Simulation summary

hybrid DFT (HSE06) gives O interstitial near the amorphous HfO$_{2}$/amorphous In$_{3}$GaZn$_{2}$O$_{8}$ interface (1.0 Å into the amorphous HfO2 from interface 1, bonded to 1 In + 2 O at charge +2, bonded to 1 Hf + 1 In + 1 Zn at charge -2) (remark: one site in one model; this method missed its lab check) a Fermi contact coupling of 17O at the atom carrying the most spin, charge state -1 of -46.1 MHz.
hybrid DFT (HSE06) predicts that O vacancy with 2 added F atoms near the amorphous Al$_{2}$O$_{3}$/amorphous InGaZnO$_{4}$ interface (0.2 Å into the amorphous InGaZnO4 from interface 1) (remark: one site in one model; this method missed its lab check) has a Fermi contact coupling of 17O at the atom carrying the most spin, charge state +1 of -53.2 MHz.
hybrid DFT (HSE06) gives an O vacancy with added 2 Cl near the interface of amorphous SiO2 on amorphous InGaZnO4 (model 2) (1.2 Å into the amorphous InGaZnO4 from interface 1) (remark: one site in one model; this method missed its lab check) a Fermi contact coupling of 17O at the atom carrying the most spin, charge state +1 of -91.4 MHz.
hybrid DFT (HSE06) gives Ga substituting for Hf near the a-HfO$_{2}$/a-InGaZn$_{4}$O$_{7}$ interface (0.7 Å into the amorphous HfO2 from interface 1, at a site bonded to 5 O) (remark: one site in one model; this method missed its lab check) a Fermi contact coupling of 17O at the atom carrying the most spin, charge state 0 of -38.8 MHz.
hybrid DFT (HSE06) gives a Si dangling bond (backed by three O) with added O near the interface of SiO2 on the polar faces of 4H-SiC (4.6 Å into the amorphous SiO2 from interface 1, the Si face, (0001), of 4H-SiC against SiO2) (remark: one site in one model; this method missed its lab check) a Fermi contact coupling of 17O at the atom carrying the most spin, charge state 0 of -36.2 MHz.
hybrid DFT (HSE06) predicts that a V_O–N complex near the a-Al$_{2}$O$_{3}$/bixbyite In$_{2}$O$_{3}$(001) interface (0.0 Å into the bixbyite In2O3 from interface 1) (remark: one site in one model; this method missed its lab check) has a Fermi contact coupling of 17O at the atom carrying the most spin, charge state +3 of -39.7 MHz.
hybrid DFT (HSE06) predicts that missing In atom with H added, near the boundary of amorphous Al$_{2}$O$_{3}$ on amorphous In$_{3}$GaZn$_{2}$O$_{8}$ (2.3 Å into the amorphous In3GaZn2O8 from interface 1) (remark: one site in one model; the passivant doesn't stay bonded at the defect; its depth differs with its charge; this method missed its lab check) has a Fermi contact coupling of 17O at the atom carrying the most spin, charge state +3 of -59.4 MHz.
hybrid DFT (HSE06) predicts that a Ga vacancy with 2 added H near the amorphous Al$_{2}$O$_{3}$/amorphous InGa$_{3}$Zn$_{2}$O$_{8}$ interface (2.2 Å into the amorphous InGa3Zn2O8 from interface 1) (remark: one site in one model; this method missed its lab check) has a Fermi contact coupling of 17O at the atom carrying the most spin, charge state 0 of -44.9 MHz.
hybrid DFT (HSE06) gives O interstitial near the amorphous Al$_{2}$O$_{3}$/amorphous InGaZn$_{4}$O$_{7}$ interface (7.0 Å into the amorphous InGaZn4O7 from interface 2, bonded to 1 In + 3 Zn at charge +2, bonded to 1 Ga + 2 In + 1 Zn at charge -2) (remark: one site in one model; the defect moves or rebonds away from this site; this method missed its lab check) a Fermi contact coupling of 17O at the atom carrying the most spin, charge state -1 of -42.4 MHz.
hybrid DFT (HSE06) predicts that missing In atom with H added, near the boundary of amorphous HfO$_{2}$ on amorphous In$_{2}$O$_{3}$ (3.0 Å into the amorphous In2O3 from interface 1) (remark: one site in one model; this method missed its lab check) has a Fermi contact coupling of 17O at the atom carrying the most spin, charge state -1 of -65.7 MHz.